When Zr2ZnN (space group No. 63) is calculated with HISS, the density of states within about 0.2 eV of the Fermi level is 0.310 states/eV per atom.
When Ta3W2V (space group No. 123) is calculated with HSE06, the density of states within about 0.2 eV of the Fermi level is 0.804 states/eV per atom.